* m-HfO2, F_i, total spin moment of 1 μB in the 0 charge state and 0 μB in the -1 charge state, with a metastable structure in the -1 charge state: HISS (remark: the host also self-traps holes; from an extrapolated curve; such barriers missed their lab check, and real ones can be far lower) classical barrier to hole trapping by the defect in charge state -1, from configuration-coordinate curves 0.05 eV